Q: What does HSE06 hybrid DFT give for the Zn_Ga defect in GaGeInTe₃ (P3m1, No. 156) (substitution level 1/4) (remark: doubtful: it includes the strain energy of another functional's geometry)?
A: The substitutional energy is -0.1 eV.

Task: estimate the HSE06 hybrid DFT result for Cd₃MgO₆Zn₂ (Cm, No. 8).
Answer: computed max. energy gap near E_F 1.825 eV and computed HOMO-LUMO gap 1.825 eV

Task: estimate the MACE-MPA-0 (machine-learned potential) result for the (110) surface of CdS₂Zn (I4̄2d, No. 122) (slab thickness = 7.9 Å).
Answer: γ_surf 0.4 J/m^2

Q: What does HSE06 hybrid DFT give for the v_C× defect (next to 3 Hf and 3 Sc) in C₂HfS₂Sc₃ (P3m1, No. 156) (supercell of 32 atoms)?
A: The mean density of states in a window of roughly ±0.4 eV centred on E_F is 0.226 states/eV per atom.

Q: What does HSE06 hybrid DFT give for the Co_Mo defect in CMo₂ (P3̄1m, No. 162) (substitution level 1/18)?
A: The substitutional energy is 1.6 eV.

Q: What does BEEF-vdW give for the Cᵢ× defect in Mo₅W₃ (Im3̄m, No. 229) (supercell of 32 atoms)?
A: The mean density of states in a window of roughly ±0.4 eV centred on E_F is 0.623 states/eV per atom.

Task: estimate the DFT (PBEsol) result for the (11-20) surface of FePtPdNi (R3m) (6.7 Å film).
Answer: γ_surf 2.2 J/m^2

Q: What does r2SCAN+SOC give for the (110) surface of HfZr3CN3 (P4mm) (11.4 Å film) (remark: doubtful)?
A: The mean density of states in a window of roughly ±0.2 eV centred on E_F is 0.342 states/eV per atom.

Task: estimate the r2SCAN meta-GGA result for the Ta_P× defect (site 2 of 2) in NbP₂Ta (Pc, No. 7) (supercell of 32 atoms).
Answer: mean radial shift ⟨Δr⟩ of the defect's first neighbours (negative if inward) 0.115 Å and maximum atomic displacement in the host lattice 0.294 Å

Task: estimate the DFT (PBEsol) result for Co₄FeGa₈Ru (P4/mmm, No. 123).
Answer: heat of formation -0.3 eV per atom

Task: estimate the HSE06 hybrid DFT result for the v_Cs× defect (site 2 of 2) in CCs (P31m, No. 157) (supercell of 36 atoms).
Answer: computed max. energy gap near E_F 3.715 eV, total magnetic moment per cell 1 μ_B and maximum site-projected spin moment 0.036 μ_B

Task: estimate the DFT (PBEsol) result for Al substituting for Fe in L12 FePd3 (Pm-3m) (1 in 8).
Answer: substitutional energy -2.2 eV